DFT results

amorphous HfO2 between TiN(001) electrodes with 5.2 more O per nm², Hf atom (bonded to 6 O at 1.96 to 2.20 Å and 1 N at 2.57 Å; 2.1 Å from the defect's centre; 2.5 Å into the amorphous HfO2 from the electrode's outer plane) at an O vacancy (2.1 Å into the amorphous HfO2 from the electrode's outer plane) in a stack; r2SCAN ΔSCF (remark: atoms' shifts narrowly missed their lab check; one small model of the interface; the stack has a lower, rebuilt form; includes a wider rearrangement of the stack; atoms move off their sites; the oxide's binding energies are probably too high); Fermi-referenced Hf 4f binding energy of the solid minus the vacuum-referenced value for HfF4 gas -8.90 eV
Sr + Ba system (two neutral atoms in free space), lowest electronic state found, spin-unrestricted; scalar-relativistic ωB97M-V (remark: unlike r2SCAN's); number of spin-up minus spin-down electrons with the atoms 0.6 Å apart 2; number of spin-up minus spin-down electrons with the atoms 0.7 Å apart 0.00; number of spin-up minus spin-down electrons with the atoms 1.3 Å apart 4; number of spin-up minus spin-down electrons with the atoms 1.4 Å apart 2; number of spin-up minus spin-down electrons with the atoms 1.5 Å apart 2; number of spin-up minus spin-down electrons with the atoms 1.6 Å apart 2
interstitial H near the interface of Si3N4 on the polar faces of Al0.25Ga0.75N, 1.4 Å into the amorphous Si3N4 from interface 1, the metal face, (0001), of Al0.25Ga0.75N against Si3N4, bonded to 1 N at charge +1, bonded to 1 Si at charge -1, Fermi level at the VBM of Al0.25Ga0.75N, against H2 molecules; r²SCAN (remark: one site in one model; not checked against measurements); defect formation energy E_f for q = +1 -2.21 eV
HfO2 in the orthorhombic Pbcn structure with 12.5% In and 12.5% Nb substitution on the cation sublattice, stress-free, one quasi-random Hf24In4Nb4O64 cell; r2SCAN+rVV10; cell volume per cation 36.35 Å³
thermal ALD of Ru on Ru(0001) from RuCl4, then SiH(CH3)3, doses: 10 Pa for 2 s then 100 Pa for 10 s, with 5 s purges; a mean-field microkinetic model on rev-vdW-DF2 (worse than guessing on published processes) (remark: this model missed its lab check; no growth of Ru, with solid C favoured; that may be false, as this functional puts deposition too far uphill; the outcome rests on a by-product's vapour pressure, which is very unsure); net Ru GPC at 400 °C 0.00 atoms/nm²
TiSi(210) surface reaction SiCl2I* → SiCl2* + I* (Si-terminated slab, cell edges b < c < a); RPBE//rev-vdW-DF2 (remark: not checked against measurements); reaction energy for separately adsorbed reactants and products 0.13 eV
gaseous SiH(OMe)3, name: trimethoxysilane; B2GP-PLYP-D3(BJ)//ωB97X-D3(BJ) (remark: not checked against measurements); ionization energy without geometry relaxation 10.57 eV; ionization energy (adiabatic) 9.84 eV
product complex of the gas-phase protolysis Mo(N(CH3)2)4 + CH3OH → Mo(N(CH3)2)3(CH3O) + HN(CH3)2, singlet; PBE0-D3(BJ)//ωB97X-D3(BJ) (remark: not checked against measurements); enthalpy relative to the separated reactants at 298 K -43.3 kJ/mol
the gas-phase reaction SiH3(OtBu) → SiH2(OtBu) + H; PBE0-D3(BJ); d(Si-H) to the leaving ligand in the reactant 1.490 Å; cumulative Wiberg-Mayer bond order of the leaving ligand to the remaining fragment 0.91; relaxed stretching force constant of the bond being broken 274 N/m; QTAIM charge of the leaving ligand in the reactant -0.69 e; unrelaxed electronic dissociation energy 384 kJ/mol
hydroxylated monoclinic ZrO2(-111), with 4.5 bridging OH per nm², reaction Mo(PhEt)2 → Mo(PhEt)* + PhEt (Mo(PhEt)2 = bis(ethylbenzene)molybdenum), 1.33 nm² cell; optB88-vdW//r2SCAN+rVV10 (remark: r2SCAN+rVV10 missed its lab check on barriers; a higher saddle may lie on the way; a lower path may exist); ETS − EIS, with the adsorbed state as initial state (IS) 1.67 eV; ETS relative to the separated reactants 0.41 eV
Si* + NbCl5* → SiCl* + NbCl4* on Si-terminated NbSi2(10-12); RPBE//rev-vdW-DF2 (remark: this method puts whole depositions too far uphill); reaction energy for separately adsorbed reactants and products -0.67 eV
Si dangling bond bonded to two O atoms and one Si atom near the interface between SiO2 and Si(001) in model 2, 0.9 Å into the amorphous SiO2 from interface 1, total charge 0, reaction: Si-H → bare Si + H on a nearby anion; HISS (remark: one path at one site in one model; the same calculation in HSE06 missed its lab check); reaction energy, ΔE 2.76 eV
reaction MoO2F2(g) + 6 HCOOH(g) → Mo(s) + 6 CO2(g) + 3 H2(g) + 2 H2O(g) + 2 HF(g); r2SCAN+rVV10//rev-vdW-DF2 (remark: this method missed its lab check, putting depositions too far uphill); electronic reaction energy ΔEr 0.66 eV; reaction free energy at 200 °C with each gas at 1 bar -3.28 eV; reaction free energy at 300 °C with each gas at 1 bar -3.97 eV; reaction free energy at 400 °C with each gas at 1 bar -4.67 eV
C + La system (two neutral atoms in free space), lowest electronic state found, relative to the separate atoms; scalar-relativistic MP2 (remark: not checked against measurements); pair potential V(r) at r = 0.15 Å 10996.5 eV; pair potential V(r) at r = 0.2 Å 6303.3 eV; pair potential V(r) at r = 0.25 Å 3884.2 eV; pair potential V(r) at r = 0.35 Å 1778.7 eV; pair potential V(r) at r = 0.4 Å 1279.3 eV; pair potential V(r) at r = 0.45 Å 934.7 eV
second transition state in the aqueous oxidation of the Ge-Ge bond of GeH(OH)2-GeH3 (a cluster model of germanium) by HO2⁻, 3 further explicit waters, etchant at 1 mol/L, multistep oxidation; at this point: Ge-O forms, Ge-Ge breaks, O-O breaks and H transfer; B3LYP-D4/C-PCM; length of the Ge–Ge bond to the leaving group 2.594 Å; magnitude of the imaginary frequency ν‡ 491 1/cm
RhAl [Pm-3m], randomly placed interstitial O atoms, 6.1 per 100 lattice sites; GGA-PBEsol; typical O–O NN distance 3.63 Å; typical nearest-neighbor distance from O to Al 1.80 Å; typical nearest-neighbor distance from O to Rh 2.07 Å; typical Al–Al NN distance 2.91 Å; typical nearest-neighbor distance from Al to Rh 2.48 Å; typical Rh–Rh NN distance 2.92 Å